rhombohedral Cs3Na3PbBr8 (space group R-3m) was studied in r2SCAN+rVV10, where its electrons per atom (filled shells, Cs 5p) equals 6.0, its band centre from the valence band top (filled shells, Cs 5p) equals -7.26 eV, its electrons per atom (filled shells, Pb 6s) equals 2.0, its band centre from the valence band top (filled shells, Pb 6s) equals -6.22 eV, its electrons per atom (filled shells, Pb 6p) equals 1.4 and its electrons per atom (filled shells, Br 4p) equals 5.7. antifluorite K2O (space group Fm-3m) was studied in r2SCAN, where its electrons per atom (filled shells, K 3p) equals 6.0, its band centre from the valence band top (filled shells, K 3p) equals -13.38 eV, its electrons per atom (filled shells, O 2p) equals 5.4 and its band centre from the valence band top (filled shells, O 2p) equals -0.29 eV. Within r2SCAN, BaMg(SeO4)2 (space group R-3) is found to have an electrons per atom (filled shells, Ba 5p) of 6.0, a band centre from the valence band top (filled shells, Ba 5p) of -10.10 eV, an electrons per atom (filled shells, Se 4p) of 1.4, a band centre from the valence band top (filled shells, Se 4p) of -5.07 eV, an electrons per atom (filled shells, O 2p) of 5.0 and a band centre from the valence band top (filled shells, O 2p) of -1.94 eV. AgPdInF6 (space group P42nm) was studied in r2SCAN, where its electrons per atom (filled shells, In 5p) equals 0.5, its band centre from the valence band top (filled shells, In 5p) equals -5.33 eV, its electrons per atom (filled shells, F 2p) equals 5.6 and its band centre from the valence band top (filled shells, F 2p) equals -4.41 eV. Within r2SCAN, rhombohedral K4Rh3IrSe8 (space group R-3m) is found to have an electrons per atom (filled shells, K 3p) of 6.0, a band centre from the valence band top (filled shells, K 3p) of -14.52 eV, an electrons per atom (filled shells, Rh 4d) of 8.0, a band centre from the valence band top (filled shells, Rh 4d) of -2.22 eV, an electrons per atom (filled shells, Ir 5d) of 7.7 and a band centre from the valence band top (filled shells, Ir 5d) of -2.28 eV. hexagonal Ta2SnB (space group P6_3/mmc) was studied in r2SCAN, where its electrons per atom (filled shells, Ta 5d) equals 4.0, its band centre from the Fermi level (filled shells, Ta 5d) equals -3.13 eV, its electrons per atom (filled shells, Sn 5s) equals 1.4, its band centre from the Fermi level (filled shells, Sn 5s) equals -8.21 eV, its electrons per atom (filled shells, Sn 5p) equals 2.7 and its band centre from the Fermi level (filled shells, Sn 5p) equals -3.92 eV. tetragonal NbIr2Zn (space group I4/mmm) was studied in r2SCAN, where its electrons per atom (filled shells, Nb 4d) equals 4.2, its band centre from the Fermi level (filled shells, Nb 4d) equals -3.54 eV, its electrons per atom (filled shells, Ir 5d) equals 8.1, its band centre from the Fermi level (filled shells, Ir 5d) equals -3.20 eV, its electrons per atom (filled shells, Zn 3d) equals 9.9 and its band centre from the Fermi level (filled shells, Zn 3d) equals -7.51 eV. Within r2SCAN+rVV10, hexagonal Nd5CuBi3 (space group P6_3/mcm) is found to have an electrons per atom (filled shells, Bi 6p) of 3.6 and a band centre from the Fermi level (filled shells, Bi 6p) of -2.58 eV.